Simulation summary

crystal, space group, method, heat of formation [eV/atom], experiment
O4Sc7Zr, "R3m, No. 160", PBEsol, -2.01, -
Cd3Sb4Sr3, "I-43d, No. 220", r2SCANh, -0.74, -
Ga4Pt2Sc, "P63/mmc, No. 194", r2SCAN, -0.77, -
Ca2NNa5, "R-3m, No. 166", r2SCAN, -0.33, -
CdBeSi2N4, Pmn21, r2SCAN+rVV10, -1.00, -
BiAsO4, I41/amd, r2SCAN, -1.41, "BiAsO4 (phase not stated): formation enthalpy = -795.21 kJ/mol, or -1.3736 eV/atom (298.15 K)"
As3SbSi2, "Pbam, No. 55", r2SCAN+rVV10, -0.07, -
BiNb5V, "P4/nmm, No. 129", r2SCAN, 0.02, -